{"formula": "ThICl", "sg": "P21/m", "xc": "r2SCAN+rVV10", "layer height h from lowest to highest nucleus [Å]": 4.74, "strain ε of the layer when freed from the bulk [%]": 0.0, "bulk interlayer spacing [Å]": 7.90, "closest interlayer contact distance [Å]": 3.84}
{"formula": "MnP2S8", "sg": "P-1", "xc": "r2SCAN+rVV10", "layer height h from lowest to highest nucleus [Å]": 3.50, "bulk interlayer spacing [Å]": 4.89, "closest interlayer contact distance [Å]": 3.20}
{"formula": "NaBC6H3F5", "sg": "P21", "xc": "r2SCAN+rVV10", "layer height h from lowest to highest nucleus [Å]": 11.56, "bulk interlayer spacing [Å]": 12.53, "closest interlayer contact distance [Å]": 2.71}
{"formula": "C22H24O16Pr2", "sg": "P-1", "xc": "r2SCAN+rVV10", "layer height h from lowest to highest nucleus [Å]": 12.35, "bulk interlayer spacing [Å]": 9.28, "closest interlayer contact distance [Å]": 1.65}
{"formula": "Sr2IrGe", "sg": "R3m", "xc": "r2SCAN+rVV10", "layer height h from lowest to highest nucleus [Å]": 3.87, "strain ε of the layer when freed from the bulk [%]": 1.8, "bulk interlayer spacing [Å]": 8.22, "closest interlayer contact distance [Å]": 4.77}
{"formula": "CuClF", "sg": "Pmmn", "xc": "r2SCAN+rVV10", "layer height h from lowest to highest nucleus [Å]": 5.28, "bulk interlayer spacing [Å]": 7.75, "closest interlayer contact distance [Å]": 3.62}
{"formula": "TaSe2", "sg": "R3m", "case": "layer: kind 2 of 2", "xc": "r2SCAN+rVV10", "layer height h from lowest to highest nucleus [Å]": 3.33, "strain ε of the layer when freed from the bulk [%]": -0.3, "bulk interlayer spacing [Å]": 6.36, "closest interlayer contact distance [Å]": 3.64}
{"formula": "potassium bicarbonate", "sg": "P21/c", "xc": "r2SCAN+rVV10", "layer height h from lowest to highest nucleus [Å]": 6.79, "bulk interlayer spacing [Å]": 7.22, "closest interlayer contact distance [Å]": 1.55}
{"formula": "C3H6NNaO4", "sg": "P21/c", "xc": "r2SCAN+rVV10", "layer height h from lowest to highest nucleus [Å]": 12.30, "strain ε of the layer when freed from the bulk [%]": 0.0, "bulk interlayer spacing [Å]": 13.16, "closest interlayer contact distance [Å]": 2.44}
{"formula": "InSe", "sg": "P-6m2", "xc": "r2SCAN+rVV10", "layer height h from lowest to highest nucleus [Å]": 5.33, "strain ε of the layer when freed from the bulk [%]": -0.3, "bulk interlayer spacing [Å]": 8.42, "closest interlayer contact distance [Å]": 3.87}
{"formula": "NaP15", "sg": "P-1", "xc": "r2SCAN+rVV10", "layer height h from lowest to highest nucleus [Å]": 9.85, "bulk interlayer spacing [Å]": 11.31, "closest interlayer contact distance [Å]": 3.30}
{"formula": "Ag2HfTe3", "sg": "P21/m", "xc": "r2SCAN+rVV10", "layer height h from lowest to highest nucleus [Å]": 3.86, "strain ε of the layer when freed from the bulk [%]": 0.0, "bulk interlayer spacing [Å]": 6.83, "closest interlayer contact distance [Å]": 3.87}
{"formula": "arsenic triselenide", "sg": "P21/c", "xc": "r2SCAN+rVV10", "layer height h from lowest to highest nucleus [Å]": 2.84, "bulk interlayer spacing [Å]": 5.00, "closest interlayer contact distance [Å]": 3.37}
{"formula": "zinc phosphorus trisulfide", "sg": "P-1", "xc": "r2SCAN+rVV10", "layer height h from lowest to highest nucleus [Å]": 4.09, "bulk interlayer spacing [Å]": 6.59, "closest interlayer contact distance [Å]": 3.67}
{"formula": "AgBiP2Se6", "sg": "R-3", "xc": "r2SCAN+rVV10", "layer height h from lowest to highest nucleus [Å]": 3.58, "strain ε of the layer when freed from the bulk [%]": 0.0, "bulk interlayer spacing [Å]": 6.67, "closest interlayer contact distance [Å]": 3.77}
{"formula": "NbSe2", "sg": "P63/mmc", "case": "layer: kind 2 of 2", "xc": "r2SCAN+rVV10", "layer height h from lowest to highest nucleus [Å]": 3.36, "bulk interlayer spacing [Å]": 6.30, "closest interlayer contact distance [Å]": 3.60}